Simulation summary

rutile TiO2 (P42/mnm, No. 136), Tc_Ti center, charge 0, spin 3/2, about D2h symmetry, nucleus: Ti with 6 O at 1.92 to 1.99 Å, 3.57 Å from the atom with the most spin, mean of 4 alike by PBEsol on HSE06 geometries (remark: not checked against measurements) => e²qQ/h of ⁴⁷Ti -14.2 MHz
hafnon (HfSiO4), Ti_Hf-Y_Hf, charge 0, spin 1/2, about C1 symmetry, nucleus: Ti with 8 O at 1.96 to 2.57 Å, part of the defect, 2.18 Å from the atom with the most spin by DD-PBE0 on HSE06 geometries (remark: not checked against measurements) => e²qQ/h of ⁴⁷Ti 29.9 MHz
beta-Ga2O3, Li_Ga-Ti_Ga, charge +1, spin 1, on the Ga site with 4 O at a mean 1.84 Å and the Ga site with 6 O at a mean 2.00 Å, about C1 symmetry, nucleus: Ti with 6 O at 1.75 to 2.21 Å, part of the defect, 4.55 Å from the atom with the most spin by DFT-HSE06 (remark: not checked against measurements; the sign means little, as η is near 1) => e²qQ/h of ⁴⁷Ti 29.3 MHz, EFG asymmetry parameter η 1
cubic GaAs, Ti_Ga center, charge -1, spin 1, about Td symmetry, nucleus: Ti with 4 As at 2.54 Å, part of the defect and with the most spin by DFT-HSE06 (remark: not checked against measurements) => e²qQ/h of ⁴⁷Ti 0.00 MHz
HfO2 (Pca21), Ti on Hf's site next to interstitial O, charge +1, spin 1/2, about C1 symmetry, nucleus: Ti with 8 O at 1.91 to 2.70 Å, part of the defect, 2.16 Å from the atom with the most spin by DD-PBE0 on HSE06 geometries (remark: not checked against measurements; this charge is never the stable one; the electron may be partly the host's own; the sign means little, as η is near 1) => e²qQ/h of ⁴⁷Ti -35.1 MHz
4H-SiC, S_C-Ti_Si, 4H polytype, charge 0, spin 1, on the quasi-cubic site of C and the quasi-cubic site of Si, about C3v symmetry, nucleus: Ti with 4 C at 2.05 to 2.50 Å and 1 S at 2.31 Å, part of the defect and with the most spin by r²SCAN on HSE06 geometries (remark: not checked against measurements) => e²qQ/h of ⁴⁷Ti 21.0 MHz
tetragonal SrTiO3 (I4/mcm, No. 140), Au_Ti center, charge -2, spin 1/2, about C1 symmetry, nucleus: Ti with 6 O at 1.81 to 2.03 Å, 3.92 Å from the atom with the most spin by DD-PBE0 on HSE06 geometries (remark: not checked against measurements; this charge is never the stable one; some of the distortion may be the host's own) => e²qQ/h of ⁴⁷Ti -19.7 MHz